Calculated properties

formula, case, functional, remark, one-third of the trace of the ¹⁷O hyperfine tensor [MHz], principal ¹⁷O HFCC (smallest in magnitude) [MHz], oxygen-17 principal hyperfine parameter A of intermediate magnitude [MHz], largest-magnitude ¹⁷O A-tensor principal component [MHz]
amorphous Ga-Zn oxide (Ga:Zn = 1:1), "O atom (neighbours Ga at 1.92 Å (which has 4 O), Ga at 1.92 Å (4 O), Zn at 2.14 Å (4 O), Zn at 2.15 Å (5 O); 5.27 Å from the defect) at an O vacancy holding one H (charge 0; as H on metal; the missing O was bonded to 2 Ga and 1 Zn; nearest metals Ga at 1.9 Å, Ga at 2.0 Å, Zn at 3.4 Å, Ga at 3.7 Å and Ga at 3.7 Å)", LAK on r²SCAN geometries, not checked against measurements; a learned potential made the glass; this form is never the stable one in HSE06, -78.6, -71.0, -71.2, -93.7
amorphous InGaZnO4 of low density (5.24 g/cm³), "O atom (neighbours Ga at 1.85 Å (which has 4 O), Zn at 1.96 Å (3 O), Ga at 1.97 Å (5 O); 3.08 Å from the defect) at an O vacancy holding one H (charge 0; as H on metal; the missing O was bonded to 2 In and 2 Zn; nearest metals In at 2.0 Å, Zn at 2.2 Å, Zn at 2.2 Å, In at 2.2 Å and Ga at 2.7 Å)", HSE06 on r²SCAN geometries, not checked against measurements; a learned potential made the glass; it may ionize in a larger cell; this form is never the stable one in HSE06, -72.3, -60.3, -60.5, -96.2